C7H15NO5 in P21 / r2SCAN+rVV10 / nearest neighbours (H–O) 0.97 Å / nearest neighbours (H–N) 1.03 Å / nearest neighbours (C–H) 1.09 Å / nearest neighbours (C–O) 1.26 Å
Tl2MgSnS4 (thallium magnesium tin sulfide) in No. 121 / r2SCAN+rVV10 / nearest neighbours (Sn–S) 2.41 Å / nearest neighbours (Mg–S) 2.49 Å / nearest neighbours (Tl–Tl) 3.27 Å
Rb3Zn2CoF9 (rubidium zinc cobalt fluoride) in No. 164 / r2SCAN+U / nearest neighbours (Zn–F) 2.05 Å / nearest neighbours (Co–F) 2.06 Å / nearest neighbours (Rb–F) 2.90 Å
Ba3V4S13 (barium vanadium sulfide) in No. 15 / r2SCAN+rVV10 / nearest neighbours (V–S) 2.07 Å / nearest neighbours (Ba–S) 3.12 Å
PbSn5Cl12 in C2/m / r2SCAN+rVV10 / nearest neighbours (Sn–Cl) 2.86 Å / nearest neighbours (Pb–Cl) 2.90 Å
Y2GaSnGe (yttrium gallium tin germanide) in No. 59 / r2SCAN meta-GGA / nearest neighbours (Ga–Ge) 2.49 Å / nearest neighbours (Ga–Sn) 2.76 Å / nearest neighbours (Y–Ge) 3.08 Å
PtFr2Po2 in No. 71 / r2SCAN+rVV10 / nearest neighbours (Pt–Po) 2.75 Å / nearest neighbours (Fr–Po) 3.89 Å
P in No. 74 / r2SCAN meta-GGA / nearest neighbours (P–P) 2.25 Å
CaIr2Al9 in P6/mmm / r2SCAN meta-GGA / nearest neighbours (Ir–Al) 2.34 Å / nearest neighbours (Ca–Al) 3.54 Å
Au6GaSn in R-3 / r2SCAN meta-GGA / nearest neighbours (Au–Ga) 2.60 Å / nearest neighbours (Au–Sn) 2.86 Å
AcSeF in No. 194 / r2SCAN meta-GGA / nearest neighbours (Ac–F) 2.52 Å / nearest neighbours (Ac–Se) 3.29 Å
Fe2As3Se in No. 6 / r2SCAN meta-GGA / nearest neighbours (Fe–As) 2.33 Å / nearest neighbours (Fe–Se) 2.36 Å